DFT results

When W-site Nb (Nb$_{W}$) in W$_{2}$MoSi$_{6}$ in C222, #21 (doped with 25% niobium) is calculated with GGA-PBE, the lattice constant a is 4.653 Å, the lattice constant b is 8.080 Å, the lattice constant c is 6.602 Å, the mean distance from the doped site to its 10 nearest neighbours is 2.653 Å and the change in volume per atom is 1.202 %.
When a neutral vacancy on the S sublattice (V$_{S}$) in 1T-niobium(IV) sulfide ((0001)-oriented, in-plane biaxial strain of +1%, supercell size 27 atoms) is calculated with GFN1-xTB (tight binding) (remark: doubtful: it relaxed to a cell whose proportions differ from the given one's by over 8%), the density of states within about 0.4 eV of the Fermi level is 0.930 states/eV per atom.
We ran PET-OMAD-S+D3(BJ) (machine-learned potential) on Sc$_{3}$AlN$_{4}$ in Pm$\bar{3}$m, #221 and found that its shear modulus (Hill average) is 176.1 GPa, its Young's modulus (Hill average) is 417.4 GPa, its energy of mixing from ScN and AlN in the Fm-3m structure is 130.9 meV/atom, its Poisson's ratio (Hill average) is 0.185, its longitudinal speed of sound in a polycrystal is 10.19 km/s and its transverse speed of sound in a polycrystal is 6.335 km/s.
We ran GGA-PBEsol on the (001) facet of MoCrSi$_{2}$ in P2$_{1}$, #4 (thickness t = 9.4 Å) (remark: doubtful) and found that its net magnetic moment is 0.2 μB per atom.
When LuGaO$_{3}$ in R3c, #161 is calculated with PBE+D3(BJ) (remark: doubtful: it includes the strain energy of another functional's geometry), the formation energy is -2.7 eV per atom.
When the (001) facet of rocksalt vanadium(IV) carbide in Fm$\bar{3}$m, #225 (thickness t = 4.1 Å) is calculated with r²SCAN, the work function is 3.9 eV. In the lab, VC (Fm-3m) shows a work function of 3.85 eV (298 K).
When AgCu3O2 in R-3m is calculated with MACE-MPA-0 (machine-learned potential), the lowest optical phonon at the zone centre (negative if imaginary) is 57.32 cm⁻¹.
We ran PBE+D3 on Si$_{2}$CGe in R3m, #160 and found that its density of states within about 0.4 eV of the Fermi level is 0.106 states/eV per atom.
We ran rev-vdW-DF2 on a 2D sheet of ScTaS$_{6}$ in Pm, #6 (1 layer thick) and found that its cleavage energy is 0.4 J/m².
When Se-site Sb (Sb$_{Se}$) in pyrite-type palladium diselenide (doped with 3.12% antimony) is calculated with GGA-PBEsol, the density of states within about 0.4 eV of the Fermi level is 0.559 states/eV per atom.
When MnZn$_{3}$ in P6$_{3}$/mmc, #194 is calculated with vdW-DF, the density of states within about 0.2 eV of the Fermi level is 0.448 states/eV per atom, the spin polarisation near the Fermi level is -28.03 % and the largest spin moment on one atom is 3.347 μB. When MnZn3 (α) is measured, the ordered moment is 2.5 μB (for Mn, neutron diffraction).
We ran MACE-MPA-0 (machine-learned potential) on the (100) surface of Mn2CoNiP2 in Pmn21 (5.1 Å film) and found that its surface energy is 1.8 J/m².